First-principles data

GFN1-xTB (tight binding) run on hexagonal BN, +3.38% [112̄0]/[11̄00] shear strain finished: elastic strain energy = 9.882 meV per atom, shear component of the stress tensor = 10.20 GPa
DFT-PBE run on SiO2 (P6222), +1% uniaxial strain along [0001] finished: elastic strain energy = 0.428 meV per atom, σ_uniaxial (tensile > 0) = 1.010 GPa
DFT-PBEsol run on ordered Ge₀.₅Si₂.₅N₄ (I4̄, no. 82), (110)-plane biaxial strain: +2%, cell clamped out of plane finished: elastic strain energy = 14.21 meV per atom, mean in-plane stress σ_∥ (positive = tensile) = 11.31 GPa
Stillinger-Weber (force field) run on ZnTe (P6₃mc, no. 186), +1.5% strain along the [112̄0] axis, no transverse cell relaxation finished: elastic strain energy = 1.598 meV per atom, σ_uniaxial (tensile > 0) = 1.225 GPa
vdW-DF run on MgSO (R3m, no. 160), (0001)-plane biaxial strain: +1.6%, cell clamped out of plane finished: elastic strain energy = 3.411 meV per atom, mean in-plane stress σ_∥ (positive = tensile) = 2.213 GPa
DFT-PBE run on Cd₃Hg₂Zn₂Te₇ (R3m, no. 160), +0.75% (0001) biaxial strain finished: elastic strain energy = 0.686 meV per atom, mean in-plane stress σ_∥ (positive = tensile) = 0.498 GPa
SevenNet-l3i5 (machine-learned potential) run on MnFeCo3Ni3 (P-4m2), -3% biaxial strain in the (001) plane finished: elastic strain energy = 14.47 meV per atom, mean in-plane stress σ_∥ (positive = tensile) = -7.399 GPa
vdW-DF-C09 run on MgZnO2 (P3m1), +3% uniaxial strain along [0001], other dimensions held finished: elastic strain energy = 5.042 meV per atom, σ_uniaxial (tensile > 0) = 4.532 GPa
PET-OMAD-S (machine-learned potential) run on SrAg₄AsSb (R3m, no. 160), [0001] axis strained uniaxially by -2.4% finished: elastic strain energy = 2.750 meV per atom, σ_uniaxial (tensile > 0) = -1.760 GPa
PET-MAD-S 1.6 (machine-learned potential) run on BaSrTa₂O₆ (Amm2, no. 38), +2.4% strain along the [100] axis, no transverse cell relaxation finished: elastic strain energy = 7.468 meV per atom, σ_uniaxial (tensile > 0) = 7.329 GPa
DFT-PBEsol run on Cd₂Hg₃Se₂Te₃ (Imm2, no. 44), +1.5% (001) biaxial strain finished: elastic strain energy = 1.671 meV per atom, mean in-plane stress σ_∥ (positive = tensile) = 0.570 GPa
DFT-r2SCAN run on GdFeO3-type SrRuO₃, (100)-plane biaxial strain: +2.4%, cell clamped out of plane finished: elastic strain energy = 16.74 meV per atom, mean in-plane stress σ_∥ (positive = tensile) = 9.142 GPa